Computed values

cubic Cu<sub>3</sub>Ni (space group Pm-3m) by PBE -> ρ 8.885 g cm⁻³, avg. NN distance r<sub>NN</sub> 2.545 angstrom, cell parameter a 3.598 angstrom, avg. distance from Ni to its 12 NNs 2.545 angstrom, avg. distance from Cu to its 12 NNs 2.545 angstrom
GaAl2As3 (space group P3m1), neutral As-on-Al antisite (site 2 of 2), 24-atom cell, from the pure elements by PBEsol -> defect formation energy 2.16 eV
cubic AlFe (space group Pm-3m), (110) slab, film thickness 8.0 Å by PBEsol -> net spin moment 0.69 Bohr magnetons per atom
rhombohedral Lu<sub>2</sub>PBi (space group R-3m) by MACE-MPA-0 (machine-learned potential) -> modulus of rigidity (Hill average) 38.01 GPa, aggregate Young's modulus Y (VRH) 96.67 GPa, c<sub>11</sub> 107.5 GPa, c<sub>12</sub> 34.18 GPa, c<sub>13</sub> 62.59 GPa, c<sub>33</sub> 109.8 GPa
trigonal ordered Zr<sub>0.5</sub>Ti<sub>0.5</sub>SSe (space group P3m1), S-site As (next to 3 Ti), substituted fraction x = 1/8 by PBE -> computed energy of the lowest unoccupied state relative to the highest occupied state 0.000 eV
trigonal SiNb<sub>2</sub>N<sub>3</sub> (space group P-3m1), (10-10) slab, film thickness 5.0 Å by PBE -> workfunction 3.98 eV
ZnCd3Te4 (space group P-43m) by PBEsol -> largest normal-mode wavenumber at the simulation cell's Brillouin-zone center 168.0 cm^-1, energy of mixing ΔE<sub>mix</sub> (reference states: CdTe and ZnTe, both in space group F-43m) 6.421 meV/atom
monoclinic ordered CdSe<sub>0.4</sub>Te<sub>0.6</sub> (space group Cm), neutral Cd-on-Te antisite (site 3 of 3), 30-atom simulation cell by HSE06@PBE -> computed largest gap near E<sub>F</sub> 0.976 eV, computed energy of the lowest unoccupied state relative to the highest occupied state 0.976 eV [lab value: undoped CdSe0.4Te0.6 (alloy): band gap 1.32 eV (minimum of gap versus composition)]